{"compound": "InSbS2", "space_group": "C2/m", "method": "PBEsol", "formation energy [eV/atom]": -0.38}
{"compound": "Fe6SnSi", "space_group": "P4/mmm", "system": "spins ferromagnetic", "method": "PBEsol", "formation energy [eV/atom]": -0.15}
{"compound": "Al₂GaP₃", "space_group": "Immm, #71", "method": "r²SCAN-L", "remark": "doubtful: it includes the strain energy of another functional's geometry", "formation energy [eV/atom]": -0.24}
{"compound": "BaCa₂Sn", "space_group": "Cmcm, #63", "method": "SCAN", "remark": "doubtful: it includes the strain energy of another functional's geometry", "formation energy [eV/atom]": -0.51}
{"compound": "BaCa₃Te₄", "space_group": "Cmmm, #65", "method": "r²SCAN", "formation energy [eV/atom]": -1.94}
{"compound": "Cs₂Ca₂AsSb", "space_group": "P4mm, #99", "method": "SevenNet-0 (machine-learned potential)", "remark": "doubtful: it relaxed to a cell whose proportions differ from the given one's by over 8%", "formation energy [eV/atom]": -0.81}
{"compound": "Bi₃AsS₃Te₃", "space_group": "Pm, #6", "method": "r²SCAN+rVV10", "formation energy [eV/atom]": -0.25}
{"compound": "Mg₃Pt₃Ga₂", "space_group": "Immm, #71", "method": "PET-OMat-S (machine-learned potential)", "formation energy [eV/atom]": -0.66}
{"compound": "HfGeW2Si2", "space_group": "Amm2", "method": "PBEsol", "formation energy [eV/atom]": -0.01}
{"compound": "WRu₂Zn", "space_group": "Fm3̄m, #225", "method": "MACE-MPA-0 (machine-learned potential)", "formation energy [eV/atom]": -0.09}
{"compound": "TiNbSe2Te2", "space_group": "P3m1", "method": "SCAN", "remark": "doubtful: it includes the strain energy of another functional's geometry", "formation energy [eV/atom]": -0.84}
{"compound": "In₃GaSe₃S", "space_group": "Cm, #8", "method": "MACE-MPA-0+D3(BJ) (machine-learned potential)", "formation energy [eV/atom]": -0.54}
{"compound": "YPd₂Zn₃", "space_group": "P6/mmm, #191", "method": "PET-OMAD-S (machine-learned potential)", "formation energy [eV/atom]": -0.67}
{"compound": "Li₄HfS₄", "space_group": "I4̄2m, #121", "method": "HSE06", "formation energy [eV/atom]": -1.47}
{"compound": "Sc₃Cu", "space_group": "Pm3̄m, #221", "method": "optB88-vdW", "formation energy [eV/atom]": 0.01}
{"compound": "Co₁₂PdRu₃", "space_group": "P6̄m2, #187", "method": "PBEsol", "formation energy [eV/atom]": 0.13}
{"compound": "Na₂TlCl₅", "space_group": "I4mm, #107", "method": "PBEsol", "formation energy [eV/atom]": -1.23}
{"compound": "SrZn₅", "space_group": "F4̄3m, #216", "method": "PBEsol", "formation energy [eV/atom]": -0.04}
{"compound": "Pb2HfTiO6", "space_group": "Fm-3m", "method": "PBEsol", "formation energy [eV/atom]": -2.52}
{"compound": "VAu₆Ni", "space_group": "P4/mmm, #123", "method": "r²SCAN", "formation energy [eV/atom]": 0.05}
{"compound": "CuNiPt₆", "space_group": "I4/mmm, #139", "method": "MACE-MPA-0 (machine-learned potential)", "formation energy [eV/atom]": -0.06}
{"compound": "Sc₃In₃Sb₂Se₄", "space_group": "P1̄, #2", "method": "PET-OMat-S (machine-learned potential)", "formation energy [eV/atom]": -0.86}
{"compound": "BaCF", "space_group": "C2/m, #12", "method": "HSE06", "formation energy [eV/atom]": -2.04}
{"compound": "CoRh₃Sb₄S₄", "space_group": "R3, #146", "method": "LDA", "remark": "doubtful: it includes the strain energy of another functional's geometry", "formation energy [eV/atom]": -0.66}
{"compound": "TiIrO4", "space_group": "Pmmm", "method": "BEEF-vdW", "remark": "doubtful: it includes the strain energy of another functional's geometry", "formation energy [eV/atom]": -1.87}
{"compound": "InAlPAs", "space_group": "Pmm2, #25", "method": "MACE-MPA-0 (machine-learned potential)", "formation energy [eV/atom]": -0.36}
{"compound": "MnCo₄In₅", "space_group": "P4/mmm, #123", "method": "r²SCAN", "remark": "doubtful: it includes the strain energy of another functional's geometry", "formation energy [eV/atom]": 0.16}
{"compound": "NpS", "space_group": "Pm-3m", "method": "PBEsol", "formation energy [eV/atom]": -0.94}
{"compound": "NbMoCo", "space_group": "P1", "method": "HSE06", "remark": "doubtful: it includes the strain energy of another functional's geometry", "formation energy [eV/atom]": 0.39}
{"compound": "Mn₂HfWO₈", "space_group": "Cmmm, #65", "method": "PBEsol", "formation energy [eV/atom]": -2.30}
{"compound": "MnGa2Al6", "space_group": "P-62m", "method": "mBEEF", "formation energy [eV/atom]": -0.06}
{"compound": "CuZn", "space_group": "Pmmn, #59", "method": "RPA@r²SCAN", "remark": "doubtful: it includes the strain energy of another functional's geometry", "formation energy [eV/atom]": -0.07, "observed": "CuZn (Pm-3m): formation enthalpy = -24.1 kJ/mol (ordered)"}